Simulation summary

| Formula | Functional | Interface energy [J/m²] |
|---|---|---|
| YSn3/AlGaSb2(001) Schottky contact | r²SCAN | 0.10 |
| ScAs/diamond(110) Schottky contact | r²SCAN | 3.94 |
| PtGe/AlGaN2(10-10) Schottky contact | r²SCAN | 1.75 |
| TaPt2/Si(100) Schottky contact | r²SCAN | 0.26 |
| ScSb/O-terminated diamond(100) Schottky contact | r²SCAN | -3.38 |
| ZrIr2/GaN(000-1) Schottky contact | r²SCAN | 1.37 |
| IrGa on α-Ga2O3(11-20) | r²SCAN | 1.17 |
| IrGe/ZnS(110) Schottky contact | r²SCAN | 1.19 |
| ZrN/InAlP2(001) Schottky contact | r²SCAN | 1.22 |
| LuB2/4H-SiC(0001) Schottky contact | r²SCAN | 1.15 |
| LaCu2/BeTe(001) Schottky contact | r²SCAN | -1.43 |
| VAu2 on 4H-SiC(000-1) | r²SCAN | 1.28 |
| Ti2AlC on InAlAs2(001) | r²SCAN | 0.07 |
| Ti2N on AlGaSb2(110) | r²SCAN | 0.86 |
| Zn/AlSb(110) Schottky contact | r²SCAN | 0.72 |
| Sc3Si5 on InAlP2(110) | r²SCAN | -0.01 |
| Co2Si on β-Ga2O3(100) | r²SCAN | 2.22 |
| PtZn/α-Ga2O3(0001) Schottky contact | r²SCAN | 1.30 |
| RhPb2/AlGaN2(0001) Schottky contact | r²SCAN | 1.61 |
| Au3Cu/ZnSe(001) Schottky contact | r²SCAN | 0.84 |
| Pd5In3 on CdZnTe2(110) | r²SCAN | 0.63 |
| TiSi on Si(111), with segregated Ge | r²SCAN | 1.29 |
| Er3Si5/ZnSe(110) Schottky contact | r²SCAN | -0.37 |
| LaPt2/O-terminated diamond(100) Schottky contact | r²SCAN | -3.04 |
| BeCu/GaN(000-1) Schottky contact | r²SCAN | 0.25 |
| Pt2Ge/Si(100) Schottky contact | r²SCAN | -0.79 |
| Ta3Sb on AlGaN2(000-1) | r²SCAN | 0.70 |
| WSi2/Si(111) Schottky contact, with segregated Ir | r²SCAN | 1.20 |
| Gd/AlP(110) Schottky contact | r²SCAN | -2.22 |
| Ni2Si/H-terminated diamond(110) Schottky contact | r²SCAN | 1.16 |
| Zr5Si3 on SiGe(110) | r²SCAN | 0.81 |
| NiSi/CdS(0001) Schottky contact | r²SCAN | 1.28 |